Simulation summary

Q: What does GGA-PBEsol give for ordered Ti2Ru3BiSb0.5As0.5 (#8) (remark: doubtful: the gap is so narrow that the bands may be inverted)?
A: The CBM effective mass is 0.66 m_0.

Q: What does HSE06 give for NaS (#64) (remark: doubtful: it relaxed to a cell whose proportions differ from the given one's by over 8%)?
A: The CBM effective mass is 0.64 m_0.

Task: estimate the GGA-PBEsol result for ordered Mg0.75Zn0.25S0.25Te0.25Se0.5 (#38).
Answer: CBM effective mass 0.17 m_0

Q: What does r²SCAN give for BaSb2O6 (#15)?
A: The CBM effective mass is 0.42 m_0.

Task: estimate the rVV10 result for C16H11N3 (#2) (external pressure of 1 GPa) (remark: doubtful).
Answer: CBM effective mass 5.24 m_0

Task: estimate the r²SCAN result for Pb4SnSe2Te3 (Imm2) (+1.5% biaxial strain in the (010) plane).
Answer: CBM effective mass 0.16 m_0

Q: What does HSE06 give for ordered Mg0.75Zn0.25S0.25Te0.75 (#160)?
A: The CBM effective mass is 0.19 m_0.

Q: What does r²SCAN give for BeHgZn2S4 (R3m)?
A: The CBM effective mass is 0.20 m_0.

Q: What does GGA-PBEsol give for ordered Cd2Ge0.5Si0.5O4 (#10) (+2.4% equibiaxial strain in (010), other strain components zero)?
A: The CBM effective mass is 0.14 m_0.

Q: What does WC give for PbMg2SeTe2 (#8) (in the PbCd2SeTe2 lattice)?
A: The CBM effective mass is 0.64 m_0.

Task: estimate the r²SCAN result for ordered IrSnSe0.5S0.5 (#7) (biaxially strained by +2.4% in the (010) plane).
Answer: CBM effective mass 1.65 m_0

Q: What does TASK give for ordered ZnS0.625Se0.25Te0.125 (#156)?
A: The CBM effective mass is 0.22 m_0.

Task: estimate the rev-vdW-DF2 result for Sn3GeS4Se4 (P2/m) (remark: doubtful).
Answer: CBM effective mass 0.35 m_0

Q: What does GGA-PBEsol give for Ra4SrTe5 (#166) (in the Ba4SrTe5 lattice)?
A: The CBM effective mass is 0.35 m_0.

Task: estimate the r²SCAN result for Cs4CdIn2Cl12 (#166).
Answer: CBM effective mass 0.37 m_0

Q: What does vdW-DF give for Mg2CuAlTe4 (I-42m)?
A: The CBM effective mass is 0.15 m_0.